{"compound": "added chlorine atom in amorphous Ru80P20", "system": "not ZPE-corrected, mean across cells", "method": "r2SCAN meta-GGA", "remark": "not checked against measurements; a most stable site has a host atom moved to another place, and a lower one may have been missed; a site's energy may be too low, if the glass itself settled; a learned potential made the glass", "energy change per atom on dissolving from Cl2 gas into the most stable site [eV]": 1.71}
{"compound": "added nitrogen atom in amorphous Ta4N", "system": "one cell, lowest-energy site, Ta neighbor distances 2.14, 2.15, 2.18, 2.20, 2.27, 2.30 Å, no zero-point correction", "method": "PBEsol on rescaled r2SCAN geometries", "remark": "not checked against measurements; a learned potential made the glass", "energy change per atom on dissolving from N2 gas into the most stable site [eV]": -2.93}
{"compound": "an extra H atom in amorphous Ta75Si25", "system": "in one cell, at the most stable site, with nearby atoms Ta 1.99, Ta 2.02, Ta 2.07, Ta 2.11 Å away, without zero-point energy", "method": "r2SCAN meta-GGA", "remark": "this method missed its lab check on diffusion barriers; a learned potential made the glass", "energy change per atom on dissolving from H2 gas into the most stable site [eV]": -0.51}
{"compound": "an extra C atom in amorphous Mo2C", "system": "mean over cells, without zero-point energy", "method": "RPBE on rescaled r2SCAN geometries", "remark": "not checked against measurements; a most stable site has a host atom moved to another place, and a lower one may have been missed; a learned potential made the glass", "heat of solution per atom at the most favorable site, relative to diamond [eV]": -0.30}
{"compound": "added carbon atom in amorphous Ta75Si25", "system": "not ZPE-corrected, mean across cells", "method": "PBEsol on rescaled r2SCAN geometries", "remark": "not checked against measurements; the glass itself settled at a site, which makes this unsure; a most stable site has a host atom moved to another place, and a lower one may have been missed; a learned potential made the glass", "heat of solution per atom at the most favorable site, relative to diamond [eV]": -1.72}
{"compound": "added nitrogen atom in amorphous Ru80P20", "system": "one simulation cell, energetically preferred site, four Ru atoms at 1.91, 1.91, 1.95 and 1.99 Å, ZPE neglected", "method": "PBEsol on rescaled r2SCAN geometries", "remark": "not checked against measurements; a learned potential made the glass", "energy change per atom on dissolving from N2 gas into the most stable site [eV]": 0.01}
{"compound": "added fluorine atom in amorphous Ru72B28", "system": "in one cell, at the most stable site, with nearby atoms Ru 2.18, Ru 2.23, Ru 2.27, B 2.44, Ru 2.70, Ru 2.74, Ru 2.75 Å away, without zero-point energy", "method": "RPBE on rescaled r2SCAN geometries", "remark": "not checked against measurements; a site's energy may be too low, if the glass itself settled; a most stable site has a host atom moved to another place, and a lower one may have been missed; a learned potential made the glass", "energy change per atom on dissolving from F2 gas into the most stable site [eV]": -0.49}
{"compound": "added argon atom in amorphous Ti37Al27C36", "system": "in one cell, at the most stable site, with nearby atoms Al 2.62, Ti 2.66, Ti 2.72, Ti 2.80, C 2.81, C 2.97, C 2.97 Å away, without zero-point energy", "method": "PBEsol on rescaled r2SCAN geometries", "remark": "not checked against measurements; a site's energy may be too low, if the glass itself settled; a most stable site has a host atom moved to another place, and a lower one may have been missed; a learned potential made the glass", "Es at the lowest-energy site per atom, relative to gas-phase Ar [eV]": 3.25}
{"compound": "added oxygen atom in amorphous W4N", "system": "one simulation cell, energetically preferred site, four W atoms at 1.99, 2.02, 2.08 and 2.11 Å, ZPE neglected", "method": "PBEsol on rescaled r2SCAN geometries", "remark": "not checked against measurements; a site's energy may be too low, if the glass itself settled; a most stable site has a host atom moved to another place, and a lower one may have been missed; a learned potential made the glass", "solution energy per atom at the most stable site relative to triplet O2 gas [eV]": -2.69}
{"compound": "added carbon atom in amorphous Ru70Ta30", "system": "in one cell, at the most stable site, with nearby atoms Ru 2.07, Ru 2.09, Ru 2.14, Ru 2.19, Ta 2.31, Ta 2.35, Ta 2.43 Å away, without zero-point energy", "method": "PBEsol on rescaled r2SCAN geometries", "remark": "not checked against measurements; a learned potential made the glass", "heat of solution per atom at the most favorable site, relative to diamond [eV]": 0.02}
{"compound": "added boron atom in amorphous TiSi", "system": "not ZPE-corrected, mean across cells", "method": "RPBE on rescaled r2SCAN geometries", "remark": "not checked against measurements; a learned potential made the glass", "solution energy per solute atom at the energetically preferred site, with respect to α-rhombohedral boron [eV]": -0.65}
{"compound": "an extra Br atom in amorphous Ta2N", "system": "in one cell, at the most stable site, with nearby atoms Ta 2.64, Ta 2.66, Ta 2.73, Ta 2.77, Ta 2.90, Ta 3.29, Ta 3.29 Å away, without zero-point energy", "method": "PBEsol on rescaled r2SCAN geometries", "remark": "not checked against measurements; a site's energy may be too low, if the glass itself settled; a most stable site has a host atom moved to another place, and a lower one may have been missed; a learned potential made the glass", "energy change per atom on dissolving from Br2 gas into the most stable site [eV]": -0.30}